With GGA-PBEsol, we obtain for the (11-20) face of Be3ZnS2Se2 [R3m, #160] (5.4 Å film) an E_surf of 0.5 J m⁻².
Calculations on C substituting for N (next to 2 Nb and 3 Ta) in TaNbN2 [P-6] (1 in 18) with GGA-PBEsol yield a lattice constant a of 5.191 Å, a unit cell dimension c of 5.788 Å, an average of the 5 shortest interatomic distances from the doping site of 2.136 Å and a relative variation of the volume per atom of 0.262 %.
With LDA, we obtain for an isolated sheet of CuSb2GaSe5 [P3m1, #156] (2 layers) (remark: doubtful) an E_vac − EF of 4.9 eV.
With PET-OMat-S (machine-learned potential), we obtain for ordered PdAs0.5P1.5 [P1, #1] a mean atomic volume of 18 A^3/atom.
With PET-OMat-S (machine-learned potential), we obtain for the Ni-Pt-Fe compound Ni2PtFe3 [C2/m, #12] a bulk modulus B0 of 163 GPa.
Calculations on the (11-20) face of ZrV2CN2 [P3m1, #156] (4.5 Å film) with r²SCAN yield a density of states within about 0.2 eV of the Fermi energy of 0.546 states/eV per atom.
With PBE+D3(BJ), we obtain for ordered W0.5Mo0.5S0.25Te1.75 [Pm, #6] a density of states within about 0.4 eV of the Fermi energy of 0.346 states/eV per atom.
With HSE06@PBE, we obtain for an isolated sheet of Ta2Se5 (tantalum selenide) [Pmmn, #59] (1 layer) a calculated minimum vertical band gap of 1.608 eV.
Calculations on ordered Sn0.25Si0.25Ge0.5 [P-4m2, #115] with PET-OMAD-S (machine-learned potential) yield a bulk modulus B0 of 60 GPa.
Calculations on an isolated sheet of ordered CdI0.75Br0.75Cl0.5 with r²SCAN (remark: doubtful) yield an IP of 6.8 eV.
With RPBE, we obtain for CoNiBr4 (cobalt nickel bromide) [P2/m, #10] a maximum local spin moment of 2.415 μB.
Calculations on Sn substituting for Ga in Cu2InGaSe4 [I-4] (1 in 4) with optB88-vdW (remark: doubtful: it includes the strain energy of another functional's geometry) yield a ΔE_sub of 1.1 eV.